First-principles data

PBEsol+D3 run on GaAlSb₂(112̄0) surface in R3m, slab thickness = 6.6 Å (remark: doubtful: it includes the strain energy of another functional's geometry) finished: surface energy = 0.78 J/m2
r²SCAN run on Pb₅Se₂Te₃(010) surface in C2/m, slab thickness = 12.6 Å (remark: doubtful: it includes the strain energy of another functional's geometry) finished: surface energy = 0.21 J/m2
MEAM (force field) run on Cr in Im-3m, (001) surface, 9.8 Å film finished: surface energy = 2.36 J/m2 [expt.: Cr (bcc, Im-3m): mean surface energy = 2.2 J/m²]
DFT-LDA run on L12 Pd₃Sn(111) surface in Pm3̄m, slab thickness = 9.2 Å (remark: doubtful: it includes the strain energy of another functional's geometry) finished: surface energy = 1.57 J/m2
PET-OMat-S (machine-learned potential) run on W₃Ge₂Si₄(010) surface in Fmm2, slab thickness = 13.9 Å finished: surface energy = 1.62 J/m2
GGA-PBE run on α-ZrSi(010) surface, slab thickness = 5.7 Å (remark: doubtful: it includes the strain energy of another functional's geometry) finished: surface energy = 1.80 J/m2
PET-MAD-S 1.6 (machine-learned potential) run on TaVN₂(112̄0) surface in P6̄m2, slab thickness = 4.3 Å finished: surface energy = 3.37 J/m2
rigid-ion Morse (force field) run on SiO2 in I-4, (110) surface, 6.3 Å film (remark: doubtful) finished: surface energy = 1.80 J/m2 [expt.: SiO2 (amorphous): mean surface energy = 0.26 J/m² (siloxane (Si-O-Si) surface)]
PET-MAD-S 1.6 (machine-learned potential) run on rock-salt AlAs(001) surface in Fm3̄m, slab thickness = 15.8 Å finished: surface energy = 0.46 J/m2
MACE-MPA-0 (machine-learned potential) run on Si₂GeN₄(010) surface in P2₁/m, slab thickness = 7.4 Å finished: surface energy = 2.29 J/m2
GGA-PBE run on K₄SeTe(112̄0) surface in R3̄m, slab thickness = 5.6 Å (remark: doubtful: it includes the strain energy of another functional's geometry) finished: surface energy = 0.20 J/m2
GGA-PBEsol run on B₂NP(112̄0) surface in R3m, slab thickness = 7.3 Å (remark: doubtful: it includes the strain energy of another functional's geometry) finished: surface energy = 0.75 J/m2
GGA-PBEsol run on NbP(112̄0) surface in P6̄m2, slab thickness = 8.2 Å finished: surface energy = 2.62 J/m2
GGA-PBE run on CoNiSi4 in Pmmn, (100) surface, 7.5 Å film (remark: doubtful: it includes the strain energy of another functional's geometry) finished: surface energy = 1.44 J/m2
GGA-PBE run on AgHF₂(101̄0) surface in R3̄m, slab thickness = 6.7 Å finished: surface energy = 0.21 J/m2
r²SCAN run on Ni₃Sn₃Bi(010) surface in Cm, slab thickness = 6.1 Å finished: surface energy = 1.01 J/m2
r²SCAN run on Co₃Al₈(100) surface in C2/m, slab thickness = 12.1 Å (remark: doubtful: it includes the strain energy of another functional's geometry) finished: surface energy = 1.24 J/m2
MACE-MPA-0 (machine-learned potential) run on TaNbC₂(112̄0) surface in P6̄m2, slab thickness = 9.3 Å finished: surface energy = 2.70 J/m2
DFT-LDA run on clausthalite (PbSe), (110)-oriented surface, slab thickness = 4.4 Å (remark: doubtful: it includes the strain energy of another functional's geometry) finished: surface energy = 0.34 J/m2
CHGNet 0.3.0 (machine-learned potential) run on monoclinic Ga₂O₃(100) surface, slab thickness = 17.9 Å finished: surface energy = 0.26 J/m2
PET-MAD-S 1.6 (machine-learned potential) run on B19 MoIr(110) surface in Pmma, slab thickness = 10.6 Å finished: surface energy = 3.27 J/m2
AM05 run on HfTi₂N₃(101̄0) surface in P3̄m1, slab thickness = 5.3 Å (remark: doubtful: it includes the strain energy of another functional's geometry) finished: surface energy = 3.03 J/m2
PET-OMAD-S (machine-learned potential) run on In₃Al₂GaP₃As₃(010) surface in Cm, slab thickness = 18.4 Å finished: surface energy = 0.73 J/m2
r²SCAN run on Sc3AlN4 in I4/mmm, (100) surface, 6.6 Å film (remark: doubtful: it includes the strain energy of another functional's geometry) finished: surface energy = 1.23 J/m2
vdW-DF run on AlCu in R-3m, (11-20) surface, 5.6 Å film finished: surface energy = 1.10 J/m2
PBE+D3(BJ) run on SiGeO₄(100) surface in P4̄2₁m, slab thickness = 8.7 Å (remark: doubtful: it includes the strain energy of another functional's geometry) finished: surface energy = 1.24 J/m2
GGA-PBE run on Sc₂GaN₃(101̄0) surface in P3̄m1, slab thickness = 10.8 Å (remark: doubtful: it includes the strain energy of another functional's geometry) finished: surface energy = 2.82 J/m2
PET-OMAD-S (machine-learned potential) run on ZrPtSi in F-43m, (110) surface, 4.3 Å film finished: surface energy = 1.99 J/m2
LAK run on In2O3 in C2/m, (110) surface, 6.4 Å film (remark: doubtful: it includes the strain energy of another functional's geometry) finished: surface energy = 1.02 J/m2
PET-OMat-S (machine-learned potential) run on CdPb(112̄0) surface in P6̄m2, slab thickness = 8.5 Å finished: surface energy = 0.27 J/m2
MACE-MPA-0 (machine-learned potential) run on Cu₂NiSn(100) surface in Pmn2₁, slab thickness = 6.4 Å finished: surface energy = 0.94 J/m2
EAM (force field) run on CoPtAgAl in F-43m, (110) surface, 6.4 Å film finished: surface energy = 1.38 J/m2